{"formula": "TaMo3S8", "sg": "P-6m2", "case": "neutral tantalum antisite on the molybdenum site (site 1 of 2), 36-atom simulation cell", "xc": "vdW-DF-cx", "density of states N(E) averaged over approximately EF ± 0.4 eV [states/eV per atom]": 0.254}
{"formula": "Al2InAs2Sb", "sg": "I-4m2", "xc": "PBE", "remark": "doubtful: it includes the strain energy of another functional's geometry", "energy of mixing ΔE_mix (reference states: In3As2Sb and Al3As2Sb, both in space group I-4m2) [meV/atom]": 18.10}
{"formula": "MgCdSe2", "sg": "P3m1", "case": "(11-20) surface, 8.6 Å film", "xc": "PBE", "ionization potential [eV]": 6.08}
{"formula": "ordered SnS1.25Se0.75", "sg": "Pm", "xc": "PBE+D3(BJ)", "directionally averaged hole effective mass (harmonic mean) [m_0]": 0.645}
{"formula": "Hf2CoNi3Si4", "sg": "Cm", "xc": "PBEsol", "V/N [Å³/atom]": 13.2}
{"formula": "CsHgF3", "sg": "P4/mmm", "case": "neutral H interstitial, under +2% of biaxial strain in the (001) plane, 30-atom cell, from the pure elements", "xc": "PBE", "formation energy E_f [eV]": 2.59}
{"formula": "KNdO2", "sg": "R-3m", "case": "(11-20) facet, 7.2 Å thick film", "xc": "PBE", "average distance from each atom to its closest neighbor [Å]": 2.348, "slab thickness between the outermost nuclei [Å]": 5.693, "shortest nearest-neighbor distance [Å]": 2.201}
{"formula": "TiMoS2Te2", "sg": "P-6m2", "case": "bismuth-on-molybdenum substitution, with 25% bismuth", "xc": "LDA", "density of states N(E) averaged over approximately EF ± 0.4 eV [states/eV per atom]": 0.620}
{"formula": "ordered Zr0.5Ti1.5S3O", "sg": "Amm2", "xc": "r2SCAN+rVV10", "directionally averaged hole effective mass (harmonic mean) [m_0]": 0.370}
{"formula": "ordered YSc0.5In0.5N2", "sg": "Cm", "case": "(010) facet, 6.8 Å thick film", "xc": "PBE", "specific surface energy [J/m^2]": 1.85}
{"formula": "rutile (TiO2)", "case": "(110) facet, 12.9 Å thick film", "experimental value": "TiO2 (rutile, P42/mnm): electron affinity 4 eV (single crystal, vacuum-reduced n-type, derived using Au work function 4.9 eV, Au Schottky barrier height)", "xc": "LDA", "E_vac − E_CBM [eV]": 5.60}
{"formula": "MoNbS2Se2", "sg": "P3m1", "case": "neutral niobium antisite on the molybdenum site, 24-atom supercell, elemental reference states", "xc": "PBE+D3(BJ)", "formation energy E_f [eV]": -0.59}
{"formula": "Al2O3", "sg": "R3m", "case": "neutral oxygen vacancy (site 1 of 3), supercell of 35 atoms, under oxygen-rich conditions", "xc": "PBEsol", "formation energy E_f [eV]": 5.73}
{"formula": "NbSnS4", "sg": "P2/m", "xc": "optB88-vdW", "remark": "without LO-TO splitting", "highest-frequency Γ mode without LO–TO splitting [1/cm]": 322}
{"formula": "RhCuAl4", "sg": "I422", "xc": "rSCAN", "density of states N(E) averaged over approximately EF ± 0.4 eV [states/eV per atom]": 0.376}
{"formula": "ordered Si0.75Ge0.25C", "sg": "P-43m", "xc": "r2SCAN+D3(BJ)", "V/N [Å³/atom]": 10.7}